Calculated properties

When NH2 adsorbed on the bare (110) facet of Cu (molecular adsorption, coverage 0.93 nm⁻²) is calculated with r2SCAN+rVV10, the shortest bond from adsorbate N to surface Cu is 1.93 Å and the largest change in N-H bond length on adsorption is -0.012 Å.